Computed values

| Crystal | Space group | Case | Functional | Remark | Defect formation energy E^f for a mid-gap Fermi level [eV] |
|---|---|---|---|---|---|
| InBiS₃ | Pnma | bismuth self-interstitial, in the growth that favours it most | r2SCAN+rVV10 with HSE06 band edges | further charges may be stable; From another starting structure this defect rearranged the whole cell, so a lower form exists, its energies are upper limits, and its levels may be wrong | 0.65 |
| In₂Cu₂Se₃S | C2 | substitutional fluorine impurity at the sulfur site, in the growth that favours it most | r2SCAN with HSE06 band edges | - | 1.00 |